First-principles data

r²SCAN+rVV10 run on C8H5ClN2O (#14) finished: H–N nearest-neighbor distance = 1.04 Å, C–H nearest-neighbor distance = 1.08 Å, C–O nearest-neighbor distance = 1.24 Å, C–N nearest-neighbor distance = 1.29 Å, C–C nearest-neighbor distance = 1.38 Å, C–Cl nearest-neighbor distance = 1.73 Å
r²SCAN+rVV10 run on CuLa2NaS4 (#63) finished: Cu–S nearest-neighbor distance = 2.33 Å, La–S nearest-neighbor distance = 2.80 Å, Na–S nearest-neighbor distance = 3.08 Å
DFT-r2SCAN run on AgSr2Si3 (#70) finished: Si–Si nearest-neighbor distance = 2.36 Å, Ag–Si nearest-neighbor distance = 2.51 Å, Sr–Si nearest-neighbor distance = 3.28 Å, Sr–Ag nearest-neighbor distance = 3.36 Å
DFT-r2SCAN run on Sr2CaAg6 (P6/mmm) finished: Ag–Ag nearest-neighbor distance = 2.73 Å, Ca–Ag nearest-neighbor distance = 3.35 Å, Sr–Ag nearest-neighbor distance = 3.38 Å